First-principles data

| Crystal | Space group | System | Method | Lattice constant a [Å] | Lattice constant b [Å] | Lattice constant c [Å] | Density [g/cm³] | Mean distance to the nearest neighbour [Å] | Shortest distance from C to its first shell of neighbours [Å] |
|---|---|---|---|---|---|---|---|---|---|
| Nb8Sn3AuC4 | Imm2, No. 44 | under 3 GPa | r2SCAN | 3.204 | 27.81 | 5.535 | 9.055 | 2.368 | 2.163 |